A15 V₃Ir (No. 223), uniaxially strained by +3% along [001]
functional: r2SCAN+SOC
density of states within about 0.2 eV of the Fermi level: 0.551 states/eV per atom
energy relative to the unstrained cell: 15.05 meV/atom
uniaxial stress, positive in tension: 11.68 GPa

tetragonal Al1 In1 Mg2 Sr1 (No. 107)
functional: DFT-PBEsol
density of states within about 0.2 eV of the Fermi level: 0.551 states/eV per atom
shear modulus (Hill average): 11.42 GPa
Young's modulus (Hill average): 31.28 GPa
elastic constant C11: 41.99 GPa
elastic constant C12: 40.93 GPa
elastic constant C13: 33.00 GPa

BaSrPdMg (R3m)
functional: DFT-r2SCAN
density of states within about 0.2 eV of the Fermi level: 0.721 states/eV per atom
Drude plasma energy (mean over directions): 2.737 eV
Drude plasma energy (in the basal plane): 2.708 eV
Drude plasma energy (along c): 2.795 eV
resistivity times mean free path, ρλ (mean over directions): 31.07 10⁻¹⁶ Ω m²
resistivity times mean free path, ρλ (in the basal plane): 30.96 10⁻¹⁶ Ω m²

trigonal Hf6 N2 O1 (No. 162), at p = 5 GPa
functional: r2SCAN+rVV10
density of states within about 0.2 eV of the Fermi level: 0.623 states/eV per atom

trigonal C1 Hf1 In1 V1 (No. 164)
functional: DFT-HSE06
density of states within about 0.2 eV of the Fermi level: 0.413 states/eV per atom

tetragonal Ag1 Lu2 Pd1 (No. 123), uniaxially strained by +0.5% along [110]
functional: DFT-HSE06
remark: doubtful
density of states within about 0.2 eV of the Fermi level: 0.514 states/eV per atom
mean Fermi velocity: 7.301 10⁵ m/s

orthorhombic C1 Hf2 Mo1 N2 (No. 44)
functional: WC
density of states within about 0.2 eV of the Fermi level: 0.392 states/eV per atom

tetragonal As1 Nb1 Ti1 (No. 129)
functional: DFT-PBEsol
density of states within about 0.2 eV of the Fermi level: 0.665 states/eV per atom
Drude plasma energy (mean over directions): 3.876 eV
Drude plasma energy (in the basal plane): 4.379 eV
Drude plasma energy (along c): 2.594 eV
resistivity times mean free path, ρλ (mean over directions): 15.02 10⁻¹⁶ Ω m²
resistivity times mean free path, ρλ (in the basal plane): 12.62 10⁻¹⁶ Ω m²

Mg2Pd2Sn (Immm)
functional: optB88-vdW
density of states within about 0.2 eV of the Fermi level: 0.404 states/eV per atom

tetragonal Cu1 Sb3 Zr2 (No. 115)
functional: LAK
density of states within about 0.2 eV of the Fermi level: 0.456 states/eV per atom

trigonal ordered TiS₁.₅Te₀.₅ (No. 156)
functional: DFT-HSE06
density of states within about 0.2 eV of the Fermi level: 0.231 states/eV per atom

hexagonal Ga2 Ni1 Zr6 (No. 189), at p = 4 GPa
functional: OFR2
density of states within about 0.2 eV of the Fermi level: 1.080 states/eV per atom

tetragonal Ca3 Ga1 Zn2 (No. 123), under biaxial strain of -0.5% in the (100) plane
functional: WC
density of states within about 0.2 eV of the Fermi level: 0.508 states/eV per atom
energy relative to the unstrained cell: 0.289 meV/atom
mean in-plane stress, positive in tension: -0.288 GPa

rhombohedral MoN (molybdenum mononitride) (No. 160)
functional: DFT-HSE06
density of states within about 0.2 eV of the Fermi level: 0.288 states/eV per atom
mean Fermi velocity: 8.289 10⁵ m/s

tetragonal Ag1 Al6 La1 (No. 123), at the lattice parameters of SrAgAl₆
functional: DFT-r2SCAN
density of states within about 0.2 eV of the Fermi level: 0.299 states/eV per atom

ZrMoSi (Fmmm)
functional: DFT-r2SCAN
density of states within about 0.2 eV of the Fermi level: 0.675 states/eV per atom
Drude plasma energy (mean over directions): 3.590 eV
resistivity times mean free path, ρλ (mean over directions): 14.87 10⁻¹⁶ Ω m²

orthorhombic Bi1 Ni6 Sb1 (No. 65)
functional: DFT-HSE06
remark: doubtful: it relaxed to a cell whose proportions differ from the given one's by over 8%
density of states within about 0.2 eV of the Fermi level: 0.455 states/eV per atom

trigonal C1 Mg2 N1 Ti4 (No. 164)
functional: mBEEF
density of states within about 0.2 eV of the Fermi level: 0.608 states/eV per atom

TiNb2MoN4 (Pmm2)
functional: HISS
density of states within about 0.2 eV of the Fermi level: 0.086 states/eV per atom

CuAl2-type CuIn₂
functional: DFT-HSE06
density of states within about 0.2 eV of the Fermi level: 0.277 states/eV per atom

Heusler FeCo₂Ga, under biaxial strain of +2.4% in the (001) plane
functional: DFT-HSE06
density of states within about 0.2 eV of the Fermi level: 0.596 states/eV per atom
spin polarisation near the Fermi level: -59.82 %
largest spin moment on one atom: 3.271 μB
energy relative to the unstrained cell: 8.800 meV/atom
mean in-plane stress, positive in tension: 5.342 GPa

In2GeBi2 (C2/m)
functional: DFT-HSE06
remark: doubtful
density of states within about 0.2 eV of the Fermi level: 0.329 states/eV per atom

trigonal Ge1 Hg1 S1 (No. 156), under biaxial strain of -1.2% in the (0001) plane
functional: DFT (LDA)
remark: doubtful: it relaxed to a cell whose proportions differ from the given one's by over 8%
density of states within about 0.2 eV of the Fermi level: 0.127 states/eV per atom
energy relative to the unstrained cell: 1.086 meV/atom
mean in-plane stress, positive in tension: -0.609 GPa

orthorhombic Ag2 In1 (No. 63)
functional: DFT (LDA)
density of states within about 0.2 eV of the Fermi level: 0.278 states/eV per atom